Compound & Symmetry & System & Functional & Remark & Result \\
\hline
Cu(hfac)2 adsorbed on Al-terminated θ-CuAl2(001) precovered with 1.1 hfac per nm² & - & 1.83 nm² cell, hfac: hexafluoroacetylacetonate & rev-vdW-DF2 & this method missed its lab check on clean surfaces; the surface itself rearranges; the layer rearranges into a higher form than its reference, and a lower one may exist; it may split as it lands & shift in adsorption energy vs. the clean surface (positive if weaker) 0.50 eV \\
Si(100)-(2×1):Cl with Cl–Si–Si–Cl dimers & - & Mo atom (in Cl2MoO2; bonded to 2 O and 2 Cl, and to Cl of the surface) of reacted MoO2Cl2 (turned into Cl3MoO2 (with Cl from the slab, on Si)), at a coverage of 0.85/nm² & r2SCAN ΔSCF on r2SCAN+rVV10 geometries & its lab check passed, but had no case like this; its calibration, in a metal, may not carry over; other products may be lower; less sure, as electrons probably drifted into a level that the hole pulls down; functionals disagree widely; less sure for a transition metal in a compound & E_B(Mo 3d5/2) (adsorbate-free surface E_vac = 0, calibrated to one experimental line) 236.95 eV \\
InGaZnO4 & P2/m & vacancy of Ga next to a vacancy of O, with its cations ordered, in its lowest form at each charge & DFT-HSE06 & the supercell may bias an open shell's anisotropy; not checked against measurements & rate of change of formation energy with (001) in-plane biaxial tensile strain at charge 0 -102 meV/%; slope of defect formation energy vs. axial tensile strain, uniaxial stress in the [100] direction, q = 0 -19 meV/% \\
C in place of one W atom 1.2 Å below the Si-terminated tetragonal WSi2(112) surface & - & C relaxes off the site & RPBE on rescaled rev-vdW-DF2 geometries & the same calculation in rev-vdW-DF2 missed its lab check on pure metals; a host atom moved far off its site; metastable, as a structure with a displaced host atom lies lower; reference state: metastable, as a structure with a displaced host atom lies lower & impurity segregation energy, E(this site) − E(same site type 5.1 Å deep) -1.63 eV \\
4H-silicon carbide & P63mc, #186 & Sc_Si center, 4H, Si(k) site, q = -1, free-carrier scattering neglected, directionally averaged & r2SCAN + T-matrix and Boltzmann transport & this method missed its lab check on dopants that give free carriers; the defect's scattering is probably a little low & defect concentration giving Δκ_L/κ_L,0 = −10% at room temperature 4.4e+18 cm⁻³; defect concentration giving Δκ_L/κ_L,0 = −50% at room temperature 9.9e+19 cm⁻³ \\
CH3C(O)CC(CH3)O/Ir(111) adsorption system & - & - & rev-vdW-DF2 & this method missed its lab check & formation energy taking CH4(g), H2O(g) and H2(g) as reference states 4.31 eV \\
gaseous Re(OH) & - & name: hydroxorhenium & ωB97M-V//ωB97X-D3(BJ) & - & multiplicity of the electronic ground state 5 \\
a 5-layer stack of MoS2 in AbA BcB CbC BcB CbC stacking & - & sites lettered from the bottom, anions in capitals & rev-vdW-DF2 & not checked against measurements & average electrostatic potential at the atoms of layer 2 relative to those of layer 1 (layers numbered from the bottom) -53.1 mV; average electrostatic potential at the atoms of layer 3 relative to those of layer 2 (layers numbered from the bottom) -1.5 mV; average electrostatic potential at the atoms of layer 4 relative to those of layer 3 (layers numbered from the bottom) -0.1 mV; average electrostatic potential at the atoms of layer 5 relative to those of layer 4 (layers numbered from the bottom) -8.7 mV \\
aluminum & Fm-3m, #225 & free-standing [100] nanowire (d = 1.03 nm), periodic cell containing 21 atoms & PBEsol on rescaled r2SCAN geometries & this method missed its lab check on elements' work functions & Φ 4.16 eV \\
m-hafnia & - & Mn_Hf center, net spin moment: 4 μB for charge -1, 5 μB for charge -2 & HISS & the host also self-traps holes; such values missed their lab check & spectral width of the emission at T = 0 K (h⁺ capture, initial q = -2) 0.53 eV \\
HfO2 in the tetragonal P42/nmc structure with Ta replacing 3.12% of the cations and N replacing 1.56% of the anions & - & σ = 0, single SQS configuration, Hf31TaO63N & DFT-HSE06 & not checked against measurements; the tetragonal cell is distorted, and is tetragonal only on average & computed bandgap energy (counting any defect levels) 5.55 eV \\
RhI3* -> RhI2* + I* on RhSi(011) with the MnP structure, Si-terminated, in the b < a < c setting & - & - & RPBE//rev-vdW-DF2 & - & activation energy from the adsorbed reactant 0.25 eV; transition-state energy relative to the gas-phase reactant -3.24 eV \\
adsorbate-free W (110) facet & - & surface W atom (bonded to 10 W, and to 2 F of the adsorbate; 0.1 Å above the adsorbate-free surface's top heavy atom) beside reacted ClF3 (split into Cl (on W) and 3 × F (on W)), at a coverage of 0.88/nm² & r2SCAN ΔSCF on r2SCAN+rVV10 geometries & its lab check passed, but had no case like this; other products may be lower & W 4f7/2 XPS peak position on a Fermi-referenced binding-energy scale calibrated with one measured line 31.51 eV; ΔBE(W 4f7/2) vs. the substrate peak 0.12 eV; W 4f7/2 initial-state shift vs. the substrate line 0.37 eV; final-state contribution to the W 4f7/2 core-level shift relative to the substrate peak -0.25 eV \\
gas-phase EI fragmentation pathway Mo(CO)(NH3) + e⁻ → [Mo(CO)]⁺ + NH3 + 2e⁻ & - & - & PBE0-D3(BJ)//ωB97X-D3(BJ) & not checked against measurements & 0 K thermochemical threshold energy 7.63 eV \\
Ti substituting for Sc at the Σ11 (113)[1-10] symmetric tilt grain boundary in L12 Al3Sc & - & substituting for Sc 1.5 Å from the boundary plane, one solute atom per 1.11 nm² & DFT-r2SCAN & not checked against measurements & bulk-to-segregation-site energy difference for the solute, substitutional in bulk Al3Sc as reference (negative = exothermic segregation) -0.18 eV \\
α-quartz silicon dioxide & - & K_i center, overall spin moment 1 μB when the defect charge is 0, 0 μB when it is -1, metastable arrangement when it is 0 & HISS & one charge is never the lowest (negative U) & ΔQ in the one-dimensional configuration coordinate diagram (0/-1) 6.47 amu^½ Å; largest single-atom relaxation between charge states 0 and -1 0.45 Å \\
O-loss channel forming PtF2⁻ in DEA to gaseous PtOF2 & - & - & B2GP-PLYP-D3(BJ)//ωB97X-D3(BJ) & not checked against measurements & 0 K thermochemical threshold energy -0.79 eV \\
amorphous indium gallium zinc oxide with an atomic ratio of In:Ga:Zn = 3:1:1 & - & O atom (bonded to 3 In and 1 Zn at 2.02 to 2.28 Å), melt-quench model no. 3, without defects & r2SCAN with semicore states & such values missed their lab check; a learned potential made the glass & electric quadrupole coupling constant C_Q of the O-17 nucleus -2.11 MHz \\
aqueous cleavage of the Si-Cl bond of Si(OSiH3)(OH)2-Cl (a cluster model of SiO2 with leftover Cl) by HF & - & associative pathway, 3 additional explicit waters, etchant concentration 1 mol/L & LC-ωPBE-D3(BJ)/SMD//B3LYP-D4 & this method missed its lab check & maximum Gibbs energy rise from the reactants or any minimum to a later transition state at 25 °C 45.2 kJ/mol; log10 of the Eyring rate constant per bond (s⁻¹) at 25 °C and 1 M etchant 4.9 \\
CHCHCHCHC adsorbed on Ru/Si-terminated CsCl-type RuSi(110) & - & - & rev-vdW-DF2 & the surface itself rearranges & smallest bond length between C of the adsorbate and Si of the surface 1.84 Å; smallest bond length between C of the adsorbate and Ru of the surface 2.08 Å; maximum C–C bond distance in the adsorbate 1.44 Å; maximum C–H bond distance in the adsorbate 1.10 Å \\
trigonal tellurium & P3121, #152 & Cl_i center, atoms exchanged with reservoirs of the pure elements & r2SCAN+rVV10 with HSE06 band edges & an unsure finite-size correction; a lower state may be missing; not converged with the cell's size; not checked against measurements & ΔH_f (E_F = E_VBM + E_g/2) 0.49 eV; most stable charge state with the Fermi level at midgap 1 e \\
elementary step CH2OH* + * → HCHO* + H* on tetragonal MoSi2(112) with Si termination & - & - & RPBE//rev-vdW-DF2 & not checked against measurements & surface reaction energy ΔE, each adsorbate in its own cell -0.43 eV \\
the reaction TiCl4* + H* → TiCl3* + HCl* on Si-terminated C49-TiSi2(021) (axes a < c < b) & - & - & rev-vdW-DF2 & this method missed its lab check; the path may rise further; only an estimate, as no saddle converged & reaction barrier referenced to the separately adsorbed reactants 0.58 eV \\
elementary step AlH2Cl* + * → AlH2* + Cl* on Ru(0001) & - & - & r2SCAN+rVV10//rev-vdW-DF2 & the same calculation in rev-vdW-DF2 missed its lab check; the saddle is mainly another motion than the bond's breaking & activation energy from the adsorbed reactant 0.78 eV; transition-state energy relative to the gas-phase reactant -3.31 eV \\
Cl segregant at the N-terminated Cu(111)/WC-type TaN(0001) coincidence interface & - & solute coverage 1 atom per 0.66 nm², 4:3 coincidence cell, 30° rotation, TaN strained -0.6% and -0.6% & RPBE & not checked against measurements; an idealized interface, with no sites tried inside the TaN & ΔE_seg for the most stable segregation site, bulk Cu substitutional reference (negative = attractive) -0.42 eV \\
oxidation of the Si-Si bond in the silicon cluster model SiH2(SiH3)-SiH3 by Cl2 in aqueous solution & - & +3 explicit H2O, 1 M etchant, 1-step oxidation & ωB97M-V/SMD//B3LYP-D4 & this method missed its lab check & gas-phase electronic energy component of the Gibbs free energy of activation at 25 °C 45.3 kJ/mol; solvation contribution to the Gibbs free energy of activation (implicit solvent, 25 °C) 1.2 kJ/mol; zero-point energy contribution to the Gibbs free energy of activation at 25 °C 5.6 kJ/mol; thermal enthalpy contribution to the Gibbs free energy of activation at 25 °C 1.8 kJ/mol; activation entropy term −TΔS‡ at 25 °C 47.7 kJ/mol \\
clean (100) surface of TiN & - & (1-ethyl-1,4-cyclohexadiene)(ethylbenzene)ruthenium adsorbed on a full inhibitor layer of bis(dimethylamino)dimethylsilane (bound by SiMe2(NMe2)2 → SiC4H12N* + C2H6N*; 1.1 per nm²), less one molecule per cell,, in-plane cell area 1.78 nm², pressure of the gas 10 Pa & transition-state theory on r2SCAN+rVV10 & not checked against measurements; with estimated vibrations & log10 of the equilibrium site occupancy (fraction of sites) by the intact molecule at 250 °C, neglecting reactions -2.4 \\
TiO2 with a rutile-type crystal structure & - & (001) film strained to take up 50% of its lattice mismatch with IrO2, single-domain P42/mnm phase, ideal rutile frame with a ≤ b, at 0 K and constant strain & DFT-PBEsol & the same calculation in r2SCAN+rVV10 missed its lab check; undoped rutile TiO2 comes out much too soft & out-of-plane ε_r between E = −1 and +1 MV/cm 343; induced OOP polarization at a bias field of 1 MV/cm 30.30 μC/cm²; energy-storage density W at 1 MV/cm normal to the film 11.97 J/cm³ \\
amorphous indium gallium zinc oxide with an atomic ratio of In:Ga:Zn = 2:3:1 & - & O atom (of a hydroxyl; neighbours Ga at 2.01 Å (which has 5 O), Zn at 2.05 Å (5 O), Ga at 2.14 Å (5 O); H at 1.000 Å; 1.0 Å from the defect) at interstitial H (charge -1; as a hydroxyl; nearest metals Zn at 2.5 Å, Ga at 2.5 Å, Ga at 2.6 Å, Ga at 2.8 Å and Ga at 3.2 Å) & DFT-r2SCAN & such values missed their lab check; a learned potential made the glass; metals trap two of the electrons, and in HSE06 such forms are almost never as stable as charge +1 & electric quadrupole coupling constant C_Q of the O-17 nucleus -4.79 MHz; η (EFG) 0.65 \\
zinc-blende aluminium phosphide & - & Zr_Al center & DFT-HSE06 & a further charge may be stable; this method missed its lab check & most positive thermodynamically stable charge state 1 e; q_min (lowest stable charge state) 0.00 e \\
SiH3 + HBr abstraction channel of the gas-phase Br + SiH4 reaction & - & - & PW6B95-D3(BJ)//ωB97X-D3(BJ) & - & enthalpy of reaction at 298 K 19.2 kJ/mol \\
perovskite SrTiO3 with 1 Sc for Ti and 1 F for O in 4 formula units & - & lowest arrangement found, stress-free, space group P1 & r2SCAN+rVV10 & not checked against measurements & ECN of Ti 5.7; maximum atomic displacement of Ti relative to its ideal position 0.15 Å; mean Sc–X distance (X = bonded atom) 2.061 Å; minimum bond length around Sc 2.013 Å; ECN of Sc 6; maximum atomic displacement of Sc relative to its ideal position 0.08 Å \\